DFT results

We ran r2SCAN shifted to the HSE06 gap on hexagonal Dy3CuSiSe7 [P63, #173] and found that its long-wavelength index of refraction is 2.77, its ε_inf is 7.66, its real part of the complex refractive index at 589 nm is 3.00, its birefringence in the long-wavelength limit is 0.070, its birefringence value (Δn) at λ = 589 nm is 0.108 and its direct absorption onset at α = 1 μm⁻¹ is 2.89 eV.

We ran r2SCAN+U shifted to the HSE06 gap on Sr2Co(SeO3)2Cl2 [P21/c] and found that its long-wavelength index of refraction is 1.83, its ε_inf is 3.37, its real part of the complex refractive index at 589 nm is 1.86, its birefringence in the long-wavelength limit is 0.080, its birefringence value (Δn) at λ = 589 nm is 0.085 and its Abbe number Vd is 42.

We ran r2SCAN shifted to the HSE06 gap on rhombohedral La3PrZr4O14 [R-3m, #166] and found that its long-wavelength index of refraction is 2.03, its ε_inf is 4.12, its real part of the complex refractive index at 589 nm is 2.07, its birefringence in the long-wavelength limit is 0.000, its birefringence value (Δn) at λ = 589 nm is 0.000 and its Abbe number Vd is 40.

When monoclinic C10H18N2O6 [P21, #4] is calculated with r2SCAN+rVV10 shifted to the HSE06 gap, the long-wavelength index of refraction is 1.62, the ε_inf is 2.63, the real part of the complex refractive index at 589 nm is 1.64, the birefringence in the long-wavelength limit is 0.154, the birefringence value (Δn) at λ = 589 nm is 0.174 and the Abbe number Vd is 41.

We ran r2SCAN shifted to the HSE06 gap on hexagonal lanthanum hydroxide and found that its long-wavelength index of refraction is 1.74, its ε_inf is 3.03, its real part of the complex refractive index at 589 nm is 1.76, its birefringence in the long-wavelength limit is 0.022, its birefringence value (Δn) at λ = 589 nm is 0.026 and its Abbe number Vd is 52. Experimentally, it has a refractive index of 1.76 (at 589 nm, only one index listed).

When trigonal CsNaPtH6 [P312, #149] is calculated with r2SCAN shifted to the HSE06 gap, the long-wavelength index of refraction is 1.73, the ε_inf is 3.00, the real part of the complex refractive index at 589 nm is 1.77, the birefringence in the long-wavelength limit is 0.027, the birefringence value (Δn) at λ = 589 nm is 0.031 and the Abbe number Vd is 25.

We ran r2SCAN shifted to the HSE06 gap on orthorhombic K2LiTiP2 [Ibam, #72] and found that its long-wavelength index of refraction is 2.44, its ε_inf is 5.96, its real part of the complex refractive index at 589 nm is 2.77, its birefringence in the long-wavelength limit is 0.415, its birefringence value (Δn) at λ = 589 nm is 0.659 and its direct absorption onset at α = 1 μm⁻¹ is 1.66 eV.

We ran r2SCAN shifted to the HSE06 gap + SOC on BiScIn2O6 [R3] and found that its long-wavelength index of refraction is 2.23, its ε_inf is 4.95, its real part of the complex refractive index at 589 nm is 2.32, its birefringence in the long-wavelength limit is 0.065, its birefringence value (Δn) at λ = 589 nm is 0.066 and its Abbe number Vd is 16.